Computed values

HSE12 predicts that C1 N2 Ta6 (P312) has a theoretical band gap of 0.00 eV.
DFT-r2SCAN predicts that Sr2Al2Si2PN5 (P1) has a formation energy of -1.24 eV/atom.
PET-OMAD-S+D3(BJ) (machine-learned potential) gives InAlN2 (R-3m) (+3.6% biaxial strain in the (0001) plane, other dimensions held) an energy relative to the unstrained cell of 42.76 meV/atom and a mean in-plane stress, positive in tension of 16.88 GPa.
DFT-PBEsol predicts that I3 Sb1 Zn3 (Pm) has a theoretical smallest direct gap of 0.964 eV.
DFT-r2SCAN gives Al1 Mo1 (Pmma) a volume of 15.2 Å³/atom.
r²SCAN+rVV10 gives Bi1 Ge2 Sb1 Se5 (R3m) a lowest optical phonon at the zone centre (negative if imaginary) of 27.22 cm⁻¹.
DFT-PBEsol gives GaTaO4 (Cmmm) a volume of 10.9 Å³/atom.
MACE-MPA-0 (machine-learned potential) gives Cu1 Fe2 Mn1 Ni6 Pt2 (I4mm) a formation energy of -0.07 eV/atom.
DFT-HSE06 gives Fe2 Mn1 (Cmcm) (-1.2% isotropic strain within the (100) plane) a volume of 9.6 Å³/atom.
DFT-PBEsol gives FeRh2In (P4/mmm) a net magnetic moment of 1.05 μB/atom.
DFT-PBEsol predicts that CdZn2Se3 (P3m1) (at 3 GPa) (remark: without LO-TO splitting) has a highest zone-center phonon frequency of 242 cm-1.
DFT-PBEsol gives F1 K1 O2 Se1 (P21/m) (remark: without LO-TO splitting) a highest zone-center phonon frequency of 880 cm-1.